Crystal, Symmetry, Functional, Remark, net magnetic moment μ [Bohr magnetons per atom], experiment
Lu₂O₂(SO₃), Cc, r²SCAN, -, 0.00, -
Cr₃TiS₆, Cmc2₁, r²SCAN, -, 0.00, -
NaNbNi₂Sb₂, I4̄2d, r²SCAN, -, 0.00, -
NbCoBe₄, P6̄m2, r²SCAN, -, 0.00, -
Mn₂PtS₃Cl₂, P3̄m1, r²SCAN+rVV10, -, 0.00, -
NiMo₂O₇, R3̄, r²SCAN, the magnetic order is undecided, 0.20, -
FeB, Cmcm, r²SCAN, -, 0.96, FeB (Pnma): saturation moment per atom 0.56 μB (extrapolated to 0 K)
K₂AgInF₆, Fm3̄m, r²SCAN, -, 0.00, -